Calculated properties

GGA-PBEsol predicts that a neutral vacant B site (VB) in B2Fe2Hf (space group I4/mmm, no. 139) (supercell size: 40 atoms, reference: pure elements) has an E_f of 2.88 eV.